Computed values

silicon (Si) (space group Fd-3m), ordered substitutional alloy with As occupying 1/16 of the Si sites, cell formula Si15As, SG F-43m, charge 0, shear plane (111), shear direction [11-2], other σij = 0; r2SCAN; length of the most stretched Si–Si bond at 0% shear strain 2.343 Å; length of the most stretched Si–Si bond at 1.4% shear strain 2.344 Å; length of the most stretched Si–Si bond at 3.5% shear strain 2.346 Å; length of the most stretched Si–Si bond at 7% shear strain 2.352 Å; length of the most stretched Si–Si bond at 10.5% shear strain 2.359 Å; length of the most stretched Si–Si bond at 14% shear strain 2.367 Å
aqueous-phase complexation reaction NbO(OH)3(H2O)2 + NO3⁻ + H⁺ ⇌ NbO(NO3)(OH)2(H2O)2 + H2O, ligand, in any protonation state: nitrate; PBE0-D3(BJ)/SMD//B3LYP-D4 with no outer waters and a literature proton hydration energy (remark: not checked against measurements, and ωB97M-V/SMD's mean absolute error on binding constants is 8.1 log units); common logarithm of the reaction equilibrium constant at 25 °C 2.4
Sc-doped wurtzite AlN with Sc on 8.33% of cation sites, (0001) film, 0% biaxial strain, Al44Sc4N48 SQS cell, homogeneous polarization switching via the h-BN-like structure; r2SCAN+rVV10 (remark: not checked against measurements); ferroelectric switching barrier 379.1 meV per formula unit; energy difference between the reversed and initial states at fixed dopant positions 0.0 meV per formula unit
bare C54-TiSi2(001), etch step HBr(g) → Br (on 1 Ti) + H (on 1 Si and 1 Ti) (HBr breaking its H-Br bond), 1.57 nm² supercell; rev-vdW-DF2//r2SCAN+rVV10 (remark: not checked against measurements; the surface is metastable, as it has a lower form); reaction energy with the separated reactants as the zero of energy -2.10 eV
the reaction Mo(HI)(NH)I2* → Mo(NH)I2* + HI* on Mo/N-terminated β-Mo2N(001); harmonic transition-state theory on RPBE//rev-vdW-DF2 (remark: the program warned about an electronic state; the path may not begin at the reactant's pose; only an estimate, as no saddle converged); log10(k_rev/s⁻¹) at 300 °C, per site at unit coverages 7.5
cubic trimolybdenum silicide (Mo3Si) (space group Pm-3n), point defect Al_Si; RPBE + defect scattering theory (remark: not checked against measurements); residual resistivity per atomic percent in the dilute limit 0.537 μΩ cm per at.%
structural model 4 of SiO2 on (001)-oriented Si, Si atom (bonded to 4 Si at 2.29 to 2.40 Å; 1.0 Å into the Si from the interface) in a stack; PBEsol ΔSCF on HSE06 geometries (remark: atoms' shifts narrowly missed their lab check; one small model of the interface; the frozen core made Si's shifts 12% too large in test molecules); Si 2p BE shift (reference: mean Si⁰ peak position inside the Si layer) -0.26 eV; initial-state Si 2p core-level shift with respect to the average line position in the Si interior -0.34 eV; ΔBE(Si 2p) from final-state screening (vs. silicon interior average) 0.08 eV
CH2NH2* → CHNH2* + H* on Mo(110); harmonic transition-state theory on r2SCAN+rVV10//rev-vdW-DF2 (remark: the same calculation in rev-vdW-DF2 missed its lab check on barriers); log10 of the forward rate constant in s⁻¹ at 200 °C 8.1; log10 of the forward rate constant in s⁻¹ at 300 °C 8.9; log10 of the forward rate constant in s⁻¹ at 400 °C 9.5; log10(k_rev/s⁻¹) at 300 °C, per site at unit coverages 4.6
amorphous SiOCN with 11 at.% H (Si40O40N18C10H14 model), reaction Si-C + H2O → Si-OH + H-C of one molecule with one Si-C bond, at one 1.88 Å bond picked as typical, with the attacked Si bonded to 2 O, 1 N and 1 C, and the leaving C to 4 Si at angles of 105°, 111° and 122° to the bond; PBE0-D3(BJ) on r2SCAN+rVV10 geometries (remark: not checked against measurements; the glass is a bond-switching model); encounter complex energy relative to the infinitely separated molecule and glass -0.34 eV
gas-phase reaction HfCpCl3 + Si(NH2)(OSiH3)3 → Hf(NH2)Cl3 + Si(OSiH3)3(cyclo[CHCHCHCHCH]), second reactant: a molecular model of an amino group on oxide; surface modeled: silicon oxynitride; r2SCAN-D4//ωB97X-D3(BJ) (remark: not checked against measurements); ΔH of reaction at 298 K 125.0 kJ mol⁻¹
reaction Ru(CH2CHCHCH2)(PhEt)* → Ru(CH2CHCHCH2)* + PhEt* on Ru(10-11), PhEt: ethylbenzene; rev-vdW-DF2 (remark: this method puts whole depositions too far uphill); surface reaction energy ΔE, each adsorbate in its own cell -0.35 eV
zinc-blende indium(III) phosphide, point defect Al_i, charge state +3; HSE06 (partly with r2SCAN force constants) + T-matrix (remark: not checked against measurements; the defect's scattering is probably a little low; a weak resonance can come from the cell's size); frequency of resonant phonon scattering 3.4 THz
cubic Zn3Ni2Si (space group Fd-3m); r2SCAN; a 10.590 Å; vs lab value: a = 10.718 Å (eta (unfilled Ti2Ni type))
the third intermediate in the aqueous cleavage of the Si-N bond of SiF3-N(SiH3)2 (a cluster model of silicon nitride) by two HF, 3 further explicit waters, etchant at 1 mol/L, its parts already together, associative path; at this point: adduct; ωB97M-V/SMD//B3LYP-D4; Si(central)–N(leaving) Wiberg index 0.42; IAO charge on the central Si atom 1.97 e; IAO partial charge of the leaving nitrogen atom -1.09 e; Wiberg index of the Si–O bond just formed 0.42
reaction H2* + Cl* → HCl* + H* on Si-terminated TiSi(210) (axes b < c < a); RPBE//rev-vdW-DF2 (remark: not checked against measurements); surface reaction energy ΔE, each adsorbate in its own cell 1.14 eV
AsGaIn≡As• defect near the interface of Al2O3 on As-ended In0.5Ga0.5As(001), 1.4 Å into the In0.5Ga0.5As from interface 2, the lower As-terminated (001) face of In0.5Ga0.5As against Al2O3, total charge 0, reaction: As-H → bare As + H in a nearby bond; r2SCAN (remark: one path at one site in one model; the bonds that change differ from those named; the reactants have a lower arrangement; not checked against measurements); energy of the initial state relative to the neutral passivated site alone 0.31 eV